Calculated properties

α-AlF3(01-12) with one added AlF3 unit, ligand transfer F* + AlCl(CH3)2 → Cl* + AlF(CH3)2, which hands Cl to the added Al atom (originally bonded to 5 F; already with 1 Cl in place of as many F), 1.92 nm² cell
functional: r2SCAN+rVV10
equilibrium length of the newly formed Cl-Al bond in the optimized product structure: 2.35 Å